DFT results

We ran r2SCAN meta-GGA on NaNbO$_{2}$F$_{2}$ [Pc, monoclinic] and found that its high-frequency relative permittivity is 3.34.